First-principles data

r²SCAN gives a (102)-oriented LaPd₂Sb₂ surface [P4/nmm] a work function φ of 3.97 eV.

r²SCAN gives a (101̄0)-oriented La₂Cd₆Sn₃ surface [P6̄2m] a surface energy per unit area of 0.80 J m-2.

Eliashberg theory (on r²SCAN's linear response, with PBEsol's spin-orbit correction) predicts that Th2PbC [P63/mmc] (spin-orbit: if heavy) has a ξ0 (clean limit, r2SCAN + any SOC correction) of 79 nm, a relative spread of the superconducting gap over the Fermi surface (r2SCAN, with any SOC correction) of 70 % and an electron–phonon coupling constant times mean square phonon energy (r2SCAN, including any spin–orbit correction) of 199 meV².

r²SCAN gives TaFe₄Ir [P3m1] a maximum local magnetic moment of 3.07 μB, a μ0M of 1.50 T, a modulus of the electron spin polarization P(EF) of 19 % and a ferromagnetic stabilization energy relative to the lowest competing magnetic order of 95 meV per magnetic atom.

r²SCAN+rVV10 gives Ga₄BiSb₃ [P4̄3m] a K0 of 53 GPa.

r²SCAN+rVV10 gives AgZn2InTe4 [I-42m] a static dielectric constant of 11.2.

Boltzmann equation in r²SCAN+rVV10 predicts that Ga5As3Te3 [Pmm2] (remark: without scattering by electrons) has a ratio of κL in the most conductive direction to that in the least conductive at 300 K (Boltzmann transport, r²SCAN) of 2.33, a lowest directional κL at 300 K (r2SCAN, phonon BTE) of 4.52 W/m-K and an average lattice thermal conductivity at 300 K (r2SCAN+rVV10) of 6.71 W/m-K.

G₀W₀@r²SCAN predicts that Zr₃NbC₄ [R3̄m] has an inelastic lifetime τ of 2 eV electrons in the G0W0 approximation of 10.0 fs, a G0W0 electron inelastic scattering length at 2 eV of 5.2 nm, a G0W0 electron inelastic scattering length at 5 eV of 1.3 nm, a G0W0 quasiparticle lifetime of holes 2 eV below the Fermi level of 15.2 fs and a hole IMFP at 2 eV (G0W0) of 7.4 nm.

HSE06 gives rutile TiO₂ a calculated direct band gap of 3.39 eV. When it is measured, the smallest direct gap is 3.2 eV (rutile).

AMSET without the carriers' screening of phonons (r²SCAN's bands fitted to HSE06's, with spin-orbit coupling) predicts that brownmillerite Ba₂In₂O₅ has a p-type carrier mobility at 900 K computed with AMSET of 3 cm²/(V s), a maximum p-type power factor at 900 K from AMSET of 2.2 μW/(cm K²), a Seebeck coefficient calculated with AMSET at 900 K and a hole concentration of 10¹⁹ cm⁻³ of 403 μV/K, a maximum p-type thermoelectric figure of merit at 900 K (assumed κL) of 0.18, an AMSET hole mobility along the second-best axis at 900 K of 4 cm²/(V s) and a hole POP scattering rate at 900 K (undoped crystal) of 713.0 per ps.

r²SCAN gives Ti₃SiO [Cmcm] a r2SCAN resistivity of a square wire of width 8 nm at 300 K, including any spin-orbit correction of 35.8 uOhm cm, an electron Drude lifetime τD at T = 300 K from r2SCAN, with spin–orbit correction if any of 17.3 fs, a r2SCAN Ziman electron-phonon resistivity at 77 K, SOC-corrected where applicable of 2.30 uOhm cm, a plasma energy ħω_p calculated with r2SCAN, including any SOC shift of 3.07 eV, a r2SCAN phonon-limited temperature coefficient of resistivity α at 300 K with any correction for spin-orbit coupling of 0.425 % per K and a r2SCAN electrical resistivity anisotropy ratio (max/min, including any SOC correction) of 2.64.

r²SCAN gives a (011̄2)-oriented 9R Li surface a work function φ of 3.07 eV. As measured, Li (phase not stated) has a work function of 2.9 eV (polycrystal, not well substantiated, field emission).

r²SCAN gives a (112)-oriented Ca₂LaAuF₈ surface [I4/mmm] a surface energy per unit area of 0.36 J m-2.

r²SCAN gives a (201̄)-oriented DyPt₈P₂ surface [C2/m] a surface energy per unit area of 1.30 J m-2.

HSE06 gives CuGaSiSe₄ [I4̄] a calculated band gap Eg of 2.64 eV.

r²SCAN predicts that Y₃Hf₂N₄ [C2/m] has a cell volume per atom of 15.0 A^3/atom.

Meep, on r²SCAN gives Al3Bi2Te [I4/mmm] a wire-grid ER (193 nm) of 12.3 dB and a WGP transmittance T at λ = 193 nm of 30 %.

r²SCAN gives Ni2Zn3Ge [Fd-3m] a G of 55 GPa and a tensile modulus of 145 GPa.

r²SCAN predicts that Mg₂HfO₄ [C2/m] has a magnetization M of 0.00 μB/atom.

r²SCAN predicts that Tl2Ag2SnTe4 [Fmm2] has a magnetization M of 0.00 μB/atom.

phonons alone in r²SCAN, at 300 K gives Zr₂AlGe [Amm2] (spin-orbit: if heavy) a r2SCAN electron-phonon resistivity at 300 K, SOC-corrected where applicable of 21.89 uOhm cm and an electron mean free path λ at 300 K (r2SCAN, with any SOC correction) of 8.2 nm.

PBEsol gives HgBi₂ [P3̄m1] a cell volume per atom of 30.8 A^3/atom.

Boltzmann equation in r²SCAN predicts that CaAgVO₄ [Pnma] has a r2SCAN BTE coherent share of κ_lat at 300 K of 30.20 %, a κL,max/κL,min (r2SCAN, 300 K) of 1.51, a minimum over directions of the r2SCAN lattice thermal conductivity (LTC) at 300 K of 1.51 W/m-K, a mean relative phonon linewidth at 300 K (r2SCAN) of 7.2 % and an average lattice thermal conductivity at 300 K from the Boltzmann transport equation with r2SCAN of 1.77 W/m-K.

r²SCAN+rVV10 gives the (001) surface of P [P-1] a surface energy per unit area of 0.14 J m-2.